Formula; Symmetry; Theory; Remark; Heat of formation [eV/atom]
monoclinic BaHfS4Sr; P2_1/m; r2SCAN; -; -2.15
monoclinic IrSc5; C2/m; PET-MAD-S 1.6 (machine-learned potential); -; -0.39
tetragonal CaLa2NPt; P4/mmm; revTPSS; doubtful: it includes the strain energy of another functional's geometry; -0.78
tetragonal Ti4WZn3; P4/mmm; PBEsol; -; -0.18